DFT results

PtCu3 (Pm-3m) was studied in AM05, where its lowest optical phonon at the zone centre (negative if imaginary) equals 144.9 cm⁻¹.
Within PBEsol, K2TlAsCl6 (R3, No. 146) is found to have a lowest optical phonon at the zone centre (negative if imaginary) of 49.21 cm⁻¹, a mean electronic relative permittivity of 3.959 and a long-wavelength refractive index (mean over directions) of 1.990.
Within rVV10, ordered AuBr0.5I0.5 (P-42_1m, No. 113) (+1% uniaxial strain along [110], other dimensions held) is found to have a lowest optical phonon at the zone centre (negative if imaginary) of 20.00 cm⁻¹.
Within PBEsol, ordered CdS0.2Se0.2Te0.6 (R3m, No. 160) (+1.6% uniaxial strain along [0001]) is found to have a lowest optical phonon at the zone centre (negative if imaginary) of 21.07 cm⁻¹.
Within PBEsol, Cd2Cu (P4/mmm, No. 123) is found to have a lowest optical phonon at the zone centre (negative if imaginary) of 56.79 cm⁻¹.
Within r²SCAN, scheelite-type LuVO4 (+1% biaxial strain in the (110) plane, other dimensions held) is found to have a lowest optical phonon at the zone centre (negative if imaginary) of 107.4 cm⁻¹, a mean electronic relative permittivity of 4.787 and a long-wavelength refractive index (mean over directions) of 2.188.
Within r²SCAN, Pb2GeTe2F2 (P-4m2, No. 115) (on the lattice of Ba2GeTe2F2) is found to have a lowest optical phonon at the zone centre (negative if imaginary) of -71.96 cm⁻¹.
SrGaB2O6 (R-3, No. 148) (+1% biaxial strain in the (0001) plane) was studied in PET-OMat-S (machine-learned potential), where its lowest optical phonon at the zone centre (negative if imaginary) equals 111.2 cm⁻¹.
Within r²SCAN, LaPd4Zn (Cmmm) (-1.5% biaxial strain in the (100) plane) is found to have a lowest optical phonon at the zone centre (negative if imaginary) of 57.75 cm⁻¹.
Au2SnSb2 (R-3m, No. 166) was studied in PET-OMat-S (machine-learned potential), where its lowest optical phonon at the zone centre (negative if imaginary) equals 57.95 cm⁻¹.
Ca2CrN2 (C2/m) was studied in PBEsol, where its lowest optical phonon at the zone centre (negative if imaginary) equals 147.1 cm⁻¹.
Within HSE06, Zn2Cu (P4/nmm, No. 129) (on the lattice of Ag2Cu) is found to have a lowest optical phonon at the zone centre (negative if imaginary) of 35.79 cm⁻¹.